Computed values

With DFT (PBE), we obtain for InGaBi2 in P3m1 a lowest optical phonon at the zone centre (negative if imaginary) of 21.49 cm⁻¹.
Calculations on InGa2As2Sb in No. 156 with PET-OMAD-S (machine-learned potential) yield a lowest optical phonon at the zone centre (negative if imaginary) of 40.71 cm⁻¹.
With DFT (PBEsol), we obtain for CrSn2 in P6422 a lowest optical phonon at the zone centre (negative if imaginary) of 44.38 cm⁻¹.
With MACE-MPA-0+D3(BJ) (machine-learned potential), we obtain for SnPtS4 in No. 10 a lowest optical phonon at the zone centre (negative if imaginary) of 97.06 cm⁻¹.
Calculations on Fe2CoPd in P4/mmm with EAM (force field) yield a lowest optical phonon at the zone centre (negative if imaginary) of 126.8 cm⁻¹.
With PET-OMAD-S (machine-learned potential), we obtain for TaNbC in No. 156 a lowest optical phonon at the zone centre (negative if imaginary) of 138.8 cm⁻¹.
With DFT (PBEsol), we obtain for ScZrGa2Ge2 in No. 38 a lowest optical phonon at the zone centre (negative if imaginary) of 106.7 cm⁻¹.
Calculations on Ni2SiGe in No. 26 with PET-OMat-S (machine-learned potential) yield a lowest optical phonon at the zone centre (negative if imaginary) of 122.1 cm⁻¹.
Calculations on BiSbSeTe2 in R3m with PBE+D3(BJ) yield a lowest optical phonon at the zone centre (negative if imaginary) of 45.14 cm⁻¹.
Calculations on a sheet of C in R-3m (4 layers) with rVV10 yield a lowest optical phonon at the zone centre (negative if imaginary) of -30.38 cm⁻¹.
Calculations on Cd2HgSSe2 in No. 44 with DFT (PBEsol) yield a lowest optical phonon at the zone centre (negative if imaginary) of 28.67 cm⁻¹.
Calculations on BiSbSe2Te in No. 10 with PET-OMat-S+D3(BJ) (machine-learned potential) yield a lowest optical phonon at the zone centre (negative if imaginary) of 36.70 cm⁻¹.
Calculations on HfTiN in No. 31 with PET-OMat-S (machine-learned potential) yield a lowest optical phonon at the zone centre (negative if imaginary) of 71.41 cm⁻¹.
With EAM (force field), we obtain for Fe3Co2Pd in No. 65 (remark: doubtful: it relaxed to a cell whose proportions differ from the given one's by over 8%) a lowest optical phonon at the zone centre (negative if imaginary) of 69.71 cm⁻¹.
Calculations on WCrSi4 in No. 12 with SevenNet-l3i5 (machine-learned potential) yield a lowest optical phonon at the zone centre (negative if imaginary) of 170.0 cm⁻¹.
With DFT (PBEsol), we obtain for ScInGa2O6 in No. 164 a lowest optical phonon at the zone centre (negative if imaginary) of 95.31 cm⁻¹ and a mean electronic relative permittivity of 4.502.